DFT (PBEsol) gives RuCu2Al2 in P3m1 an energy of formation of -0.2 eV per atom.